Calculated properties

r2SCAN with semicore states predicts that an O atom (bonded to 1 In, 1 Ga and 1 Zn at 1.86 to 2.13 Å) in low-density amorphous InGaZnO4 (4.75 g/cm³) (defect-free, quenched sample 5) (remark: such values missed their lab check; a learned potential made the glass) has a ¹⁷O quadrupole coupling constant (C_Q) of 5.24 MHz.
r2SCAN+rVV10//rev-vdW-DF2 gives SiHF(ads) → SiF(ads) + H(ads) on Si-terminated C54-phase TiSi2(111) (remark: not checked against measurements) a ΔE_rxn (species adsorbed separately) of 0.19 eV.
optB88-vdW//rev-vdW-DF2 gives scission of surface-bound SiCl2CH3 into surface-bound CH3 and SiCl2 on Mo(110) (remark: the same calculation in rev-vdW-DF2 missed its lab check; the barrier may be far too high, as the path may not begin at the reactant's lowest pose; further bonds break past the saddle) an activation energy from the adsorbed reactant of 2.44 eV.
ωB97M-V/SMD//B3LYP-D4 predicts that aqueous Si–N cleavage of the SiF3-NHSiH3 cluster model of SiN_x with water as the reactant and H3PO4 as the promoter (3 further explicit waters, etchant at 1 mol/L, associative path) (remark: this method missed its lab check; in ωB97M-V/SMD it lies below a neighboring minimum, so is no barrier from that side) has a Gibbs free energy of the fourth transition state (H transfer) relative to the separated reactants at 25 °C of -31.0 kJ mol⁻¹.